Crystal; Symmetry; System; Method; Remark; Result
Ba2O6RuTa; Fm-3m, no. 225; Nb_Ta, 1-in-4 replacement; DFT (r2SCAN); -; "length of lattice vector a 8.106 Å; mean dopant-site bond length (CN = 6) 2.003 Å; lattice volume change on a per-atom basis -0.037 %"
Sc3HfCu2; P4mm; (110) surface, 6.7 Å film; DFT (r2SCAN); -; net magnetization 0.1 μ_B/atom
MnRe3Si4Sr4; I-42m, no. 121; -; N12; not the ground state; net magnetization 0.3 μ_B/atom
FeRh4Si2(0001) surface; R-3m, no. 166; t_film = 19.9 Å; SOGGA; -; net magnetization 0.6 μ_B/atom
MoN3W2; P1, no. 1; -; DFT-LDA; -; DOS near EF (about ±0.4 eV) 0.540 states/eV per atom
TiAgAl2; I-4m2; neutral Al vacancy (site 2 of 2), 36-atom cell; DFT (PBEsol); -; DOS near EF (about ±0.4 eV) 0.807 states/eV per atom
triclinic CaGe2O5; -; Mo_Ge (site 2 of 3), 1-in-12 replacement; r²SCAN+rVV10; -; "net magnetic moment of the simulation cell (spin only) 2 μ_B; maximum atom-resolved spin moment 1.178 μ_B"
NiCu2Al; R3m; (11-20) surface, 5.2 Å film; PET-OMat-S (machine-learned potential); -; surface energy per unit area 1.5 J/m^2